DFT results

Calculations on tetragonal TlTcO$_{4}$ in I4$_{1}$/a, No. 88 with r2SCAN+rVV10 yield a calculated V(dE_g/dV) of 6.96 eV, a band gap pressure coefficient of -235.6 meV per GPa and a calculated change in the minimum direct gap per unit volumetric strain of 6.61 eV. Calculations on rhombohedral Li$_{2}$WO$_{3}$(TeO$_{3}$) in R3, No. 146 (wavelength: 1064) with crystal optics for second-harmonic generation (r2SCAN's bands, shifted to HSE06's gap) yield a walk-off angle along the optimal phase-matching direction at 1064 nm of 3.7 °, a Δn at 1064 nm of 0.110 and a shortest phase-matched second-harmonic wavelength of 360 nm. Calculations on trigonal Li$_{3}$BiSe$_{2}$Br$_{2}$ in P3m1, No. 156 with r2SCAN+D4 (remark: without LO-TO splitting) yield a top zone-centre optical mode of 387 1/cm. With DFT (PBEsol), we obtain for rhombohedral TaReO$_{6}$ in R3, No. 146 a volume per atom of 14 Å3/atom. With r2SCAN+rVV10, we obtain for KNa2VO4 in I-42m (no spin) an E$_{f}$ of -2.4 eV per atom. Calculations on monoclinic BiScO$_{4}$ in P2/c, No. 13 with r2SCAN meta-GGA yield a mass density of 6.97 g/cm3, a ΔE vs. competing phases of 23 meV atom⁻¹ and a crystal binding energy relative to isolated atoms of 5.08 eV per atom. Calculations on hexagonal LiAl$_{3}$ in P6$_{3}$/mmc, No. 194 with r2SCAN meta-GGA yield an E$_{f}$ of -0.1 eV per atom. Calculations on rhombohedral Ba$_{2}$SbCl in R-3m, No. 166 with r2SCAN meta-GGA yield a volume per atom of 40 Å3/atom. With Boltzmann equation in r2SCAN, we obtain for orthorhombic KCu$_{2}$VS$_{4}$ in Ama2, No. 40 (temperature: 300) a directionally averaged lattice thermal conductivity κ$_{L}$ at room temperature from the r2SCAN phonon BTE of 0.44 W m-1 K-1. With r2SCAN meta-GGA, we obtain for rhombohedral ZnPtF$_{6}$ in R-3, No. 148 a magnetic moment per atom of 0.0 μ_B/atom. Calculations on trigonal LaZrTaO$_{6}$ in P321, No. 150 with r2SCAN meta-GGA yield a volume per atom of 14 Å3/atom. With Boltzmann equation in PET-MAD, on a structure that the potential relaxed and DFT didn't, we obtain for rhombohedral LiAl$_{2}$TaO$_{6}$ in R3, No. 146 (temperature: 300, grain: 20) a relative weight of the Wigner coherence term in κ$_{lat}$ at room temperature (BTE with an ML interatomic potential) of 7 %, a four-phonon scattering fraction for heat-carrying phonons at room temperature (BTE, MLIP) of 3 %, a MFP below which phonons contribute 50% of κ$_{lat}$ at room temperature (ML potential, BTE) of 27.8 nm and a mean LTC in 20 nm grains at room temperature from Boltzmann transport calculations using a machine-learned force field of 3.21 W m-1 K-1.